Calculated properties

At the r2SCAN+rVV10 level, the tetragonal Ta$_3$B$_2$(100)/face-centered cubic Rh(110) interface shows an ideal work of separation of 6.63 J/m^2, a minimum atom–atom distance between film and substrate of 2.04 Å and a contact potential difference of -0.88 eV. According to r2SCAN+rVV10 with HSE06 band edges, the 2D heterostructure ZrSeS/MoS$_2$ has a barrier height for electrons going from MoS$_2$ to ZrSeS of -0.704 eV. According to r2SCAN+rVV10, CuZn(110) on top of La$_2$SiO$_5$(−101) has an interface distance d$_{int}$ of 2.11 Å. At the r2SCAN+rVV10 level, the tetragonal CoGa$_3$(100)/cubic SrMg(110) interface shows an ideal work of separation of 1.87 J/m^2, a minimum atom–atom distance between film and substrate of 2.59 Å and a contact potential difference of 1.38 eV.